DFT results

When TaCuS2 in P63mc (-3% biaxial strain in the (0001) plane) is calculated with DFT (PBE), the a is 3.275 Å, the lattice parameter c is 13.64 Å, the ρ is 8.092 g/cm³, the average nearest-neighbor distance is 2.308 Å, the distance from sulfur to the closest atom in its first coordination shell is 2.209 Å and the maximum distance from S to its first-shell neighbors is 2.501 Å.
When wurtzite BP in P63mc (at 10 GPa) is calculated with DFT (LDA), the a is 3.106 Å, the lattice parameter c is 5.157 Å, the ρ is 3.222 g/cm³, the average nearest-neighbor distance is 1.908 Å, the distance from phosphorus to the closest atom in its first coordination shell is 1.908 Å and the maximum distance from P to its first-shell neighbors is 1.927 Å. As measured, BP (cubic, F-43m) at ambient pressure has a density of 2.9 g/cm³ (298 K).
We ran DFT (LDA) on trigonal SiGe3 in P3m1, no. 156 (-1.5% biaxial strain in the (0001) plane) and found that its a is 3.862 Å, its lattice parameter c is 12.94 Å, its ρ is 4.888 g/cm³, its average nearest-neighbor distance is 2.376 Å, its distance from germanium to the closest atom in its first coordination shell is 2.368 Å and its maximum distance from Ge to its first-shell neighbors is 2.435 Å.
When trigonal MgZnSe2 in P3m1, no. 156 (+1.6% biaxial strain in the (0001) plane) is calculated with DFT (PBEsol), the a is 4.146 Å, the lattice parameter c is 6.623 Å, the ρ is 4.170 g/cm³, the average nearest-neighbor distance is 2.485 Å, the distance from magnesium to the closest atom in its first coordination shell is 2.542 Å and the maximum distance from Mg to its first-shell neighbors is 2.585 Å.
We ran DFT (PBE) on orthorhombic sodium peroxide in Immm, no. 71 (-3.6% biaxial strain in the (010) plane) and found that its a is 3.493 Å, its lattice parameter b is 5.014 Å, its lattice parameter c is 5.922 Å, its ρ is 2.497 g/cm³, its average nearest-neighbor distance is 1.941 Å and its distance from oxygen to the closest atom in its first coordination shell is 1.540 Å. Experiment gives unstrained NaO (hexagonal, P-62m) a density of 2.6 g/cm³.
When Re3Ir in I4/mmm (+1% biaxial strain in the (001) plane) is calculated with DFT (r2SCAN), the a is 3.914 Å, the lattice parameter c is 7.684 Å, the ρ is 21.18 g/cm³, the average nearest-neighbor distance is 2.742 Å, the distance from iridium to the closest atom in its first coordination shell is 2.742 Å and the maximum distance from Ir to its first-shell neighbors is 2.767 Å.
We ran DFT (r2SCAN) on orthorhombic Y3GeN3O2 in Fmm2, no. 42 (-0.75% biaxial strain in the (001) plane) and found that its a is 9.055 Å, its lattice parameter b is 11.00 Å, its lattice parameter c is 9.009 Å, its ρ is 6.119 g/cm³, its average nearest-neighbor distance is 2.050 Å and its distance from yttrium to the closest atom in its first coordination shell is 2.213 Å.
When monoclinic Li2CoMnF7 in C2/m, no. 12 is calculated with PBE+U, the a is 12.52 Å, the lattice parameter b is 7.235 Å, the lattice parameter c is 7.204 Å and the β angle of the conventional unit cell is 124.9 deg.
We ran DFT (r2SCAN) on monoclinic GeSiO4 in P2, no. 3 (-1.5% uniaxial strain along [001]) and found that its a is 5.541 Å, its lattice parameter b is 4.969 Å, its lattice parameter c is 8.463 Å, its ρ is 3.521 g/cm³, its average nearest-neighbor distance is 1.651 Å and its distance from oxygen to the closest atom in its first coordination shell is 1.616 Å.
When Ag3In3Bi2 in Pm (at 6 GPa) is calculated with DFT (r2SCAN), the a is 5.624 Å, the lattice parameter b is 4.579 Å, the lattice parameter c is 7.048 Å, the ρ is 10.03 g/cm³, the average nearest-neighbor distance is 2.849 Å and the distance from silver to the closest atom in its first coordination shell is 2.782 Å.
When trigonal In4Se3S in P3m1, no. 156 (+2% biaxial strain in the (0001) plane) is calculated with PBE+D3(BJ), the a is 4.075 Å, the lattice parameter c is 16.38 Å, the ρ is 5.134 g/cm³, the average nearest-neighbor distance is 2.648 Å, the distance from selenium to the closest atom in its first coordination shell is 2.668 Å and the maximum distance from Se to its first-shell neighbors is 2.671 Å.
We ran DFT (PBE) on monoclinic TaMoCo3Ni3 in Pm, no. 6 (-2.25% biaxial strain in the (001) plane) and found that its a is 4.979 Å, its lattice parameter b is 4.063 Å, its lattice parameter c is 5.186 Å, its ρ is 11.29 g/cm³, its average nearest-neighbor distance is 2.458 Å and its distance from molybdenum to the closest atom in its first coordination shell is 2.483 Å.